Simulation summary

r2SCAN run on YPdGa5 in P4/mmm finished: absorptive part of the interband relative permittivity at 3 eV = 16, absorptive part of the interband relative permittivity at 5 eV = 7.2
r2SCAN run on Ag3O in P21/m finished: absorptive part of the interband relative permittivity at 3 eV = 7.5, absorptive part of the interband relative permittivity at 5 eV = 5.1
r2SCAN run on La2Pt2SbP in P3m1 finished: absorptive part of the interband relative permittivity at 0.5 eV = 26, absorptive part of the interband relative permittivity at 0.75 eV = 14, absorptive part of the interband relative permittivity at 1 eV = 15, absorptive part of the interband relative permittivity at 1.25 eV = 21, absorptive part of the interband relative permittivity at 1.5 eV = 19, absorptive part of the interband relative permittivity at 2 eV = 13
r2SCAN+rVV10 run on Rh2AsTe in P4mm finished: absorptive part of the interband relative permittivity at 3 eV = 15, absorptive part of the interband relative permittivity at 5 eV = 5.4
r2SCAN run on BaFe2H6 in P6/mmm finished: absorptive part of the interband relative permittivity at 3 eV = 3.9, absorptive part of the interband relative permittivity at 5 eV = 4.0
r2SCAN run on Ba3Pd4In4 in I-43m finished: absorptive part of the interband relative permittivity at 0.5 eV = 79, absorptive part of the interband relative permittivity at 0.75 eV = 53, absorptive part of the interband relative permittivity at 1 eV = 38, absorptive part of the interband relative permittivity at 1.25 eV = 19, absorptive part of the interband relative permittivity at 1.5 eV = 15, absorptive part of the interband relative permittivity at 2 eV = 9.1
r2SCAN run on SrNi4In in F-43m finished: absorptive part of the interband relative permittivity at 0.5 eV = 60, absorptive part of the interband relative permittivity at 0.75 eV = 67, absorptive part of the interband relative permittivity at 1 eV = 54, absorptive part of the interband relative permittivity at 1.25 eV = 41, absorptive part of the interband relative permittivity at 1.5 eV = 32, absorptive part of the interband relative permittivity at 2 eV = 13
r2SCAN run on MgPt2Ge in Cmcm finished: absorptive part of the interband relative permittivity at 3 eV = 12, absorptive part of the interband relative permittivity at 5 eV = 7.8